DFT results

r²SCAN+rVV10 run on polar orthorhombic (Pca21) Hf0.5Zr0.5O2 with Al on 6.25% of the cation sites and compensating vacancies on 1.56% of the O sites, epitaxially strained to the (001) plane of the polar phase at 0% biaxial strain, in its own lowest-energy orientation, single Hf15Zr15Al2O63 SQS (remark: not checked against measurements) finished: relative energy with respect to the ferroelectric Pca2_1 film = 0.0 meV per formula unit
RPBE//rev-vdW-DF2 run on the reaction Co(Cp)* + H* → Co* + CpH* on Co(0001) (remark: this method puts whole depositions too far uphill) finished: reaction energy with each species adsorbed separately = 1.20 eV
HSE run on cubic diamond (C), substitutional S, q = +2 (remark: from a small supercell, whose images affect the defect strongly) finished: S–C interatomic distance (4 closest C neighbours) = 1.68 angstrom, longitudinal force constant Φ_L(S–C) for the 4 C atoms nearest to S = 20.3 eV/Å²
HSE06 on r²SCAN geometries run on InGaZnO4 (amorphous, low density, 4.75 g/cm³), O atom (neighbours Zn at 1.97 Å (which has 3 O), Zn at 2.06 Å (4 O), In at 2.13 Å (5 O), In at 2.28 Å (5 O); 5.88 Å from the defect) at an O vacancy (charge +1; the missing O was bonded to 2 In, 1 Ga and 1 Zn; nearest metals Ga at 1.9 Å, Zn at 2.4 Å, In at 2.7 Å, In at 2.8 Å and Zn at 3.4 Å) (remark: not checked against measurements; a learned potential made the glass; this form is never the stable one in HSE06) finished: contact hyperfine parameter for O-17 = -53.0 MHz, principal value of A(¹⁷O) with the smallest magnitude = -38.8 MHz, intermediate-magnitude ¹⁷O A-tensor principal component = -39.0 MHz, ¹⁷O hyperfine coupling A_zz (largest-magnitude principal value) = -81.3 MHz
ωB97M-V/C-PCM//B3LYP-D4 run on aqueous Si–C hydrolysis by H2O in SiC or SiCO modeled as a Si(OH)F2-CH2SiH3 cluster, +3 explicit H2O, pure H2O, associative (remark: this method missed its lab check) finished: ΔG(separated reactants → reactant complex) at 25 °C = 17.8 kJ mol⁻¹, Gibbs free energy change for forming the intermediate adduct from the separated reactants at 25 °C = 35.0 kJ mol⁻¹, ΔG(TS2) vs. separated reactants (Si–C scission, 2 H transfers, 25 °C) = 168.0 kJ mol⁻¹, G(product complex) − G(separated reactants) at 25 °C = -63.1 kJ mol⁻¹
HSE06 at r²SCAN's lattice run on α-quartz SiO2 [P3221], Sn on Si's site next to interstitial O, charge -2, C1 symmetry finished: smallest bond length r(O–Si) at the defect centre = 1.785 angstrom
HSE run on N vacancy with added O near the interface of Al2O3 on GaN(0001), depth 1.5 Å in the GaN, Ga-polar (0001) face against Al2O3, interface 1 (remark: one site in one model; the defect moves or rebonds away from this site; includes a wider rearrangement of the stack; not checked against measurements) finished: reaction energy ΔE of passivation by atom exchange with O2 molecules, for a Fermi level in the middle of the GaN band gap (ΔE < 0 if exothermic) = -4.01 eV, passivation reaction energy (negative if exothermic) from H2O, releasing H2 (Fermi level at mid-gap of GaN) = -1.39 eV
r²SCAN+rVV10 run on one Ti atom on a free-standing 1H-MoS2 monolayer with a top-bottom S vacancy pair at the closest possible separation (remark: not checked against measurements) finished: energy barrier for passing through the monolayer from the landing site = 3.74 eV
r²SCAN + a Boltzmann-Landauer line model run on polycrystalline C11b WSi2 interconnect line with a 2 nm nonconducting liner, 2:1 depth:width trench, 295 K, diffuse surface scattering, grain length = wire width (remark: not checked against measurements; some of the line model's inputs missed their lab checks; the grain boundaries' resistance may depend on the cell; the grain boundaries' resistance may not be converged; another form of a grain boundary would change it) finished: line resistance per unit length at 10 nm trench width = 34500 Ω/μm, line resistance per unit length at 15 nm trench width = 6820 Ω/μm, line resistance per unit length at 20 nm trench width = 2440 Ω/μm, line resistance per unit length at 50 nm trench width = 130 Ω/μm
optB88-vdW//r²SCAN+rVV10 run on amorphous MoO3, OH coverage 4.1 nm⁻² (native MoOx model), reaction Hf(NMe2)4 → Hf(NMe2)3* + NMe2* (Hf(NMe2)4 = tetrakis(dimethylamido)hafnium) at a full inhibitor layer of butanethiol (bound by BuSH + OH* → C4H9S* + H2O; 4.1 per nm²), less one molecule per cell,, cell footprint 1.46 nm² (remark: not checked against measurements; in the adsorbed product the ligand only bridges to the surface; one patch of a glass that a learned potential made) finished: reaction energy with the products still adsorbed, referenced to the separated reactants = -1.29 eV
HSE06 ΔSCF on r²SCAN+rVV10 geometries run on hydroxylated monoclinic HfO2(-111), with 2.3 terminal OH and 2.3 bridging OH per nm², Cl atom (in Cl3Zr; bonded to Zr) of the adsorbed product of the step O-H* + ZrCl4 → O-ZrCl3* + HCl, coverage 0.76 per nm² (remark: not checked against measurements; the product may have lower forms) finished: ΔE_B(Cl 2p3/2) relative to Zr-bonded Cl in ZrCl4 gas = -2.25 eV
scalar-relativistic PBE0 run on neutral La atom interacting with a neutral Bi atom in vacuum, CM-frame energies, classical scattering off the repulsive wall of the lowest electronic state found (remark: not checked against measurements) finished: MTCS at 100 eV = 6.68 Å², MTCS at 300 eV = 4.21 Å², MTCS at 1000 eV = 2.39 Å², MTCS at 3000 eV = 1.33 Å²
r²SCAN+rVV10 run on a-Ta2O5 (4.7 OH/nm²), reaction O-H* + Hf(NMe2)4 → O-Hf(NMe2)3* + HNMe2 (Hf(NMe2)4 = tetrakis(dimethylamido)hafnium), cell footprint 1.27 nm² (remark: one patch of a glass that a learned potential made; the slab has a lower form) finished: newly formed Hf-O bond length in the product = 2.03 angstrom
CCSD(T)//ωB97X-D3(BJ) run on gas-phase dissociative ionization e⁻ + PH(NHMe)2 → P(NHMe)2⁺ + H + 2 e⁻ (remark: not checked against measurements) finished: thermochemical threshold at 0 K = 8.82 eV
r²SCAN run on Σ13 (320)[001] symmetric tilt grain boundary in bcc Nb finished: smallest distance between two Nb atoms = 2.55 angstrom
RPBE//rev-vdW-DF2 run on NH2NH* fragmentation step giving NH2* + NH* on an Mo(110) slab finished: forward activation barrier from the adsorbed reactant = 0.44 eV
a mean-field microkinetic model on rev-vdW-DF2 (worse than guessing on published processes) run on thermal ALD of IrAl on Al/Ir-terminated IrAl(110) from Ir(Me-amd)(CO)2, then AlCl3, then H2, doses: 10 Pa for 2 s then 100 Pa for 10 s then 100 Pa for 10 s, with 5 s purges, Me-amd: N,N'-dimethylacetamidinate (remark: this model missed its lab check; growth from the precursor alone may be false; the precursor already loosens a ligand as it lands; the model has no sink for the precursor's carbon, so any that stays limits growth; by-products leave only because the model's crowding weakens their binding; self-limited growth, off the film's composition, with solid C favoured; not yet steady) finished: net Al growth per cycle at 100 °C = -0.048 atoms/nm², net Ir growth per cycle at 100 °C = 0.17 atoms/nm²
r²SCAN+rVV10 run on Si(111), with one H on each top Si atom, etch step (*Si)GeF3 + HCl(g) → *SiH + GeClF3(g) (HCl breaking the last Ge-Si back bond), 1.15 nm² cell finished: ΔE_ZPE, adsorbed reactant to TS = -0.09 eV, zero-point energy correction to the TS energy with respect to the isolated reactants = -0.06 eV, ΔZPE for reactant adsorption = 0.04 eV, ZPE(separated products) − ZPE(separated reactants) = 0.05 eV
r²SCAN on r²SCAN+rVV10 geometries run on bare Cu(111), intact adsorbed CoCp(CO)2, coverage 1.14 per nm² finished: work function of the adsorbate-covered surface = 3.94 eV
r²SCAN run on amorphous gallium-zinc oxide (1:5 Ga:Zn), O atom (of a hydroxyl; neighbours Ga at 1.89 Å (which has 4 O), Zn at 1.96 Å (4 O); H at 0.988 Å; 0.99 Å from the defect) at interstitial H (charge +1; as a hydroxyl; nearest metals Ga at 2.3 Å, Zn at 2.6 Å, Ga at 2.7 Å, Zn at 2.9 Å and Zn at 3.1 Å) (remark: such values missed their lab check; a learned potential made the glass) finished: ¹⁷O quadrupolar coupling constant C_Q = -5.59 MHz, η (EFG) = 0.84
r²SCAN run on an extra Co atom in fluorosilicate glass (SiOF) with 7% F, charge -1, Fermi level at mid-gap, mean over cells' lowest sites (remark: not checked against measurements; the glass is a bond-switching model) finished: formation energy with μ_Co = E(bulk Co) = 5.06 eV, dissolution energy with respect to a free Co atom = 0.43 eV
LC-ωPBE-D3(BJ)/SMD//B3LYP-D4 run on Si–N bond scission by aqueous HF/H3PO4 in the SiN_x model cluster Si(NHSiH3)2F-NHSiH3, microsolvated by 3 additional H2O, c(preassociated etchant) = 1 mol/L, associative path (remark: this method missed its lab check; the change with temperature is unreliable; ωB97M-V's Si-N barriers are far below those from measured etch rates) finished: log₁₀(k_TST/s⁻¹) per bond (80 °C, [preassociated etchant] = 1 M) = 1.4, log₁₀(k_TST/s⁻¹) per bond (160 °C, [preassociated etchant] = 1 M) = 3.8
r²SCAN+rVV10 on r²SCAN geometries run on an extra Mo atom in hydrogenated amorphous silicon nitride (SiN:H) with 20% H, charge +2, Fermi level at mid-gap, mean over cells' lowest sites (remark: not checked against measurements; the glass is a bond-switching model; the glass settled further in some cells) finished: formation energy with μ_Mo = E(bulk Mo) = 4.21 eV, dissolution energy with respect to a free Mo atom = -1.78 eV
r²SCAN ΔSCF on r²SCAN+rVV10 geometries run on pristine NiSi(010) in the Pnma setting with b as the smallest lattice parameter, Cl atom (bonded to Zr, and to Si of the surface) of intact adsorbed ZrCl4, coverage 0.89 × 10¹⁴ cm⁻² (remark: not checked against measurements; the thin slab distorts; the surface is metastable, as it has a lower form; a bond of the surface opens) finished: Cl 2p3/2 binding energy shift relative to Cl bonded to Zr in gas-phase ZrCl4 (work function of the adsorbate-free surface added) = -2.02 eV, initial-state Cl 2p3/2 chemical shift referenced to Zr-bonded Cl in the free ZrCl4 molecule, after adding the surface's pre-adsorption work function = 0.45 eV, final-state effect on the Cl 2p3/2 core-electron binding energy shift from Cl bonded to Zr in gaseous ZrCl4, with energy scales aligned by adding the adsorbate-free surface's work function = -2.47 eV